HSE06 run on Sc2AgAl (Cmcm) finished: atomic volume = 20 Å3/atom
r2SCAN run on MgCdSTe (P3m1), +0.5% uniaxial strain parallel to [0001] finished: minimum optical phonon frequency ω_min at the Γ point (imaginary modes negative) = 42.06 1/cm
LDA run on Ga3AlBAs5 (Imm2) finished: calculated lowest direct bandgap = 0.468 eV
PBEsol+DMFT run on SrCu2O3 (Pmmn) finished: calculated electronic band gap = 1.2 eV
DD-RSH-CAM+SOC run on ScBrI2 (P21/m) finished: calculated lowest direct bandgap = 3.735 eV
PET-OMAD-S (machine-learned potential) run on WC-type MoN finished: C44 = 97.27 GPa, ν_VRH = 0.336, longitudinal sound speed in the polycrystalline material = 7.265 km s⁻¹, transverse sound velocity vt of the polycrystalline aggregate = 3.613 km s⁻¹, θD from the mean sound velocity = 562.3 K
MACE-MPA-0+D3(BJ) (machine-learned potential) run on Sc2InGaO6 (P-3m1) finished: B0 = 155 GPa
r2SCAN run on B6P2AsSb3 (P3m1) finished: lattice constant a = 3.483 Å, unit-cell parameter c = 17.33 Å, theoretical density = 5.171 g/cc, nearest-neighbor distance averaged over all atoms = 2.082 Å, shortest B–neighbor distance in the first coordination shell = 1.955 Å, distance from B to its farthest first-shell neighbor = 2.299 Å
LDA run on In4GaSb5 (Imm2) finished: formation energy from the elements = -0.1 eV per atom
PBEsol run on Cu2VS4 (P-42m), +2.4% biaxial strain in the (001) plane finished: N(E) within ~0.2 eV of EF = 0.761 states/eV per atom
PBEsol run on SrTe2 (C2/c) (remark: without LO-TO splitting) finished: highest Γ-point phonon frequency = 152 1/cm
HSE06 run on LaSc5Al4 (P4/mmm) (remark: doubtful: it includes the strain energy of another functional's geometry) finished: formation energy from the elements = -0.4 eV per atom